PBE0-D3(BJ)//ωB97X-D3(BJ) predicts that the gas-phase dissociative ionization e⁻ + GeH(NMe2) → Ge(NMe2) + H⁺ + 2 e⁻ (remark: not checked against measurements) has a 0 K thermochemical threshold energy of 16.47 eV.

transition-state theory on r2SCAN+rVV10 predicts that the reaction Hf(NMe2)4 → C8H23HfN4* + H* (by C-H scission; Hf(NMe2)4 = tetrakis(dimethylamido)hafnium) at a full inhibitor layer of butyl(dimethylamino)dimethylsilane (bound by SiMe2(nBu)(NMe2) → SiC8H20N* + ½ H2; 2.0 per nm²), less one molecule per cell, on clean (110) surface of tungsten (at a gas pressure of 10 Pa, in a 1.48 nm² simulation cell) (remark: not checked against measurements; with estimated vibrations) has an Arrhenius activation energy of the surface reaction starting from the adsorbed state at 250 °C of 0.50 eV, a log10 of the pre-exponential factor for the reaction from the adsorbed state in s⁻¹ at 250 °C of 8.5, a base-10 logarithm of the unimolecular rate constant from the adsorbed state in s⁻¹ at 250 °C of 3.7 and a log10 of the reactive sticking probability at 250 °C of -8.1.

rev-vdW-DF2//r2SCAN+rVV10 predicts that the reaction Hf(NMe2)4 → C8H23HfN4* + H* (by C-H scission; Hf(NMe2)4 = tetrakis(dimethylamido)hafnium) at a full inhibitor layer of hexanethiol (bound by HexSH → C6H13S* + ½ H2; 5.7 per nm²), less one molecule per cell, on clean (0001) surface of ruthenium (A = 1.57 nm² per cell) (remark: not checked against measurements; from a constrained structure, not a true saddle) has a saddle-point energy relative to the isolated reactants of 3.73 eV, a reaction barrier from the adsorbed state of 4.39 eV and an inhibitor-induced shift in transition-state energy (inhibited minus uninhibited surface, each at its best site) of 6.57 eV.

HSE06 on r2SCAN geometries gives an O atom (bonded to 4 Zn; 3.88 Å from the defect) at interstitial H (charge -1; as a hydroxyl; nearest metals Zn at 2.4 Å, Zn at 2.4 Å, Zn at 2.4 Å, Ga at 2.9 Å and Zn at 2.9 Å) in amorphous Ga-Zn oxide (Ga:Zn = 1:5) (remark: such values missed their lab check; a learned potential made the glass; metals trap two of the electrons, and in HSE06 such forms are almost never as stable as charge +1) a NQCC C_Q for ¹⁷O of 1.68 MHz.

one-shot HSE06 on r2SCAN+rVV10 orbitals and geometries gives a freestanding anatase (I41/amd) TiO2 (100) slab with 8 cation layers (clean slab with optimized in-plane lattice vectors, areas as cleaved) (remark: not checked against measurements; one-shot gaps come out too wide in this compound; the k-mesh can miss a band edge) an electron affinity referenced to the mean vacuum level of the two surfaces of 3.93 eV and a calculated Eg (counting any surface states) of 4.15 eV.

r²SCAN gives a Zn atom (bonded to 4 O; to 5 O without the defect; 2.38 Å from the defect) at an O vacancy (charge 0; the missing O was bonded to 1 In and 3 Zn; nearest metals Zn at 1.7 Å, Zn at 1.9 Å, In at 2.2 Å, Zn at 2.4 Å and Zn at 3.1 Å) in indium zinc oxide (amorphous, 1 In per 3 Zn) (remark: not checked against measurements; a learned potential made the glass; it may ionize in a larger cell; with the core hole its sign may differ) a Zn 1s binding energy shift in the initial-state approximation, relative to the Zn mean in the pristine film of 0.60 eV and an initial-state Zn 1s core-level binding energy shift relative to the same atom in the defect-free structure of 0.38 eV.

r2SCAN-D4//ωB97X-D3(BJ) gives the BH3⁺ + NH3 + 2e⁻ channel in electron ionization of gas-phase BH3(NH3) (remark: not checked against measurements) a 0 K thermochemical threshold energy of 12.94 eV.

r2SCAN-D4//ωB97X-D3(BJ) (ωB97X-V for some structures) predicts that the pre-reaction complex of the gas-phase oxidative addition Ni(CO)3 + HI → NiHI(CO)3 (spin multiplicity 1) (remark: not checked against measurements) has a ΔH_298 with respect to the isolated reactants of -38.8 kJ/mol.

HSE06-D3(BJ)//r2SCAN+rVV10 gives the reaction ZrBr* + 3 F* → Zr vacancy + ZrF3Br(g) at a top Zr atom (originally bonded to 6 F) on β-ZrF4(-111) slab (surface area of 1.80 nm² per cell) (remark: not checked against measurements) a desorption energy of the volatile etch product of 2.37 eV.

RPBE//r2SCAN+rVV10 gives the ligand transfer F* + Sn(acac)2 → acac* + SnF(acac), which hands acac to a top Al atom (originally bonded to 5 F) on five-coordinate site of α-AlF3(01-12) (surface area of 1.92 nm² per cell) (remark: r2SCAN+rVV10 missed its lab check on barriers; a higher saddle may lie on the way; a lower path may exist; the saddle covers only a later part of the step; the saddle covers only part of the step; the saddle may be that of another motion) a reverse barrier from the adsorbed products of 0.57 eV.

r2SCAN+rVV10 predicts that Hf0.5Zr0.5O2 (polar orthorhombic Pca2₁) doped with Zn on 3.12% of the cation sublattice and charge-balanced by vacancies on 1.56% of O sites ((001) film, +2% biaxial strain, one Zr16Hf15ZnO63 SQS) has an effective coordination number of zinc of 5.0, a mean interatomic distance from Zn to its bonded neighbors of 2.085 Å, an effective coordination number of hafnium of 6.5, a mean interatomic distance from Hf to its bonded neighbors of 2.138 Å, an effective coordination number of zirconium of 6.5 and a mean interatomic distance from Zr to its bonded neighbors of 2.153 Å.

harmonic transition-state theory on RPBE//rev-vdW-DF2 predicts that the surface reaction CH3CHC* → CH2CHC* + H* on the Ni-terminated δ-Ni2Si(100) surface (axes b < a < c) has a 200 °C forward rate constant, log10(k/s⁻¹) of 1.4, a 300 °C forward rate constant, log10(k/s⁻¹) of 3.3, a 400 °C forward rate constant, log10(k/s⁻¹) of 4.7 and a 300 °C reverse rate constant per site at unit coverages, log10(k/s⁻¹) of 6.5.

r²SCAN predicts that Ru_i in TiB2 (titanium diboride) [P6/mmm, hexagonal] has a Ru Bader charge of -0.53 e, a magnetic moment on the Ru atom of 0.0 μ_B, a trace of the relaxation volume tensor of 23.7 Å3, a d_min(Ru-Ti) of 1.97 Å and a d_min(Ru-B) of 2.02 Å.

r²SCAN predicts that As_O in monoclinic hafnium oxide (-1 charge state, on the oxygen site with 3 hafnium neighbors between 2.04 and 2.14 Å) has an average Bader charge of 2 O atoms 2.9 Å from the defect center of -1.35 e, a Bader charge on a single O atom at 3.0 Å from the defect centre of -1.30 e, a Bader charge on a single Hf atom at 3.1 Å from the defect centre of 2.63 e, a Bader charge on a single O atom at 3.1 Å from the defect centre of -1.35 e, an average Bader charge of 2 O atoms 3.2 Å from the defect center of -1.30 e and a Bader charge on a single O atom at 4.7 Å from the defect centre of -1.30 e.

HSE06 on r2SCAN geometries gives a Ga atom (bonded to 5 O; 3.41 Å from the defect) at interstitial H (charge -1; as H on metal; nearest metals Zn at 1.7 Å, In at 1.9 Å, In at 3.0 Å, In at 3.3 Å and Ga at 3.4 Å) in amorphous multicomponent oxide with In, Ga and Zn cations in a mole ratio of 3:1:1 (remark: such values missed their lab check; a learned potential made the glass; usually not the lowest form at this charge; the sign means little, as η is near 1) a NQCC C_Q for Ga-71 of -14.2 MHz.

r2SCAN on r2SCAN+rVV10 geometries predicts that a surface Zn atom (bonded to 3 O, and to Cl of the adsorbate; 0.1 Å below the adsorbate-free surface's top heavy atom) beside the adsorbed product of the step MoO2Cl2 → MoO2Cl* + Cl* on bare wurtzite ZnO(10-10) (coverage 0.75 per nm²) (remark: the product may have lower forms) has a ground-state Bader charge of Zn of 1.24 e and a final-state partial charge on Zn from Bader analysis, including the charge of the core hole of 1.82 e.

HSE06 predicts that Y_Si in beta-silicon nitride (charge 0, spin 1/2, about Cs symmetry, nucleus: Si with 4 N at 1.73 to 1.75 Å, 3.32 Å from the atom with the most spin, mean of 4 alike) (remark: the isotropic part lacks core polarization) has a ²⁹Si isotropic hyperfine coupling constant of 4.25 MHz and a ²⁹Si dipolar hyperfine coupling T (A∥ = a_iso + 2T) of -0.51 MHz.

ωB97M-V/SMD//B3LYP-D4 with no outer waters and a literature proton hydration energy predicts that the acid–base equilibrium [Ru(NH3)2(H2O)4]²⁺ ⇌ H⁺ + [Ru(NH3)2(OH)(H2O)3]⁺ in aqueous medium (remark: this method missed its lab check; the method's mean absolute error on like measurements is 4.1 log units) has an ionisation constant pKa at 25 °C of 10.3 and a standard Gibbs free energy of reaction at 25 °C of 59.0 kJ/mol.

r2SCAN+rVV10 predicts that a C atom (in C3H5O; bonded to O and C, and to Co of the surface) of reacted EtCOOH (split into C3H5O (on Co and Si) and OH (on Si)) on bare CoSi2(111), ending in a Si-Co-Si trilayer (coverage 0.91 per nm²) (remark: other products may be lower) has a C–O bond length of 1.32 Å, a bonded C–C distance of 1.50 Å, an interatomic distance of the C-Co bond (adsorbate to substrate) of 1.87 Å and a height relative to the topmost heavy atom of the surface before adsorption of 1.4 Å.

PBEsol + Boltzmann transport with a constant mean free path gives Ni2Ta3Si [Fd-3m, cubic] (relaxed using the r2SCAN functional) (remark: the same calculation in r2SCAN missed its lab check; the mean Hall coefficient's sign depends on the scattering that is assumed) an ordinary RH (295 K, B → 0) of -5.96 ×10⁻¹⁰ m³/C.

optB88-vdW//rev-vdW-DF2 predicts that the surface reaction between N(CH3)2* and HCOOH* giving HN(CH3)2* and HCOO* on molybdenum (321) (remark: not checked against measurements) has a ΔEr (each adsorbed species calculated separately) of -0.28 eV.

rev-vdW-DF2 predicts that Ir(211) bearing an acac adlayer (1.82 nm² cell, acac: acetylacetonate) (remark: not checked against measurements) has a mean energy of formation per adspecies at a surface density of 0.5 nm⁻², relative to CH4(g), H2O(g) and H2(g) of 3.16 eV, a mean energy of formation per adspecies at a surface density of 1.1 nm⁻², relative to CH4(g), H2O(g) and H2(g) of 3.20 eV, a mean energy of formation per adspecies at a surface density of 1.6 nm⁻², relative to CH4(g), H2O(g) and H2(g) of 3.34 eV, a mean energy of formation per adspecies at a surface density of 2.2 nm⁻², relative to CH4(g), H2O(g) and H2(g) of 3.37 eV, a mean energy of formation per adspecies at a surface density of 2.7 nm⁻², relative to CH4(g), H2O(g) and H2(g) of 3.74 eV and a mean energy of formation per adspecies at a surface density of 4.4 nm⁻², relative to CH4(g), H2O(g) and H2(g) of 4.53 eV.

HSE06 gives the Σ99 (771)[1-10] symmetric tilt grain boundary in diamond-cubic Si (remark: not checked against measurements; a lower structure may exist; may depend on the cell's size) a GBE (grain boundary energy) of 0.512 J/m^2.

r2SCAN + SOC gives CdAg2Mg [Fm-3m, cubic] (remark: not checked against measurements) a ballistic conductance per unit area across the (001) plane of 0.795 ×10¹⁵ S/m², a ballistic conductance per unit area across the (110) plane of 0.780 ×10¹⁵ S/m², a ballistic conductance per unit area across the (111) plane of 0.819 ×10¹⁵ S/m² and an average Sharvin conductance per unit area over all plane orientations of 0.797 ×10¹⁵ S/m².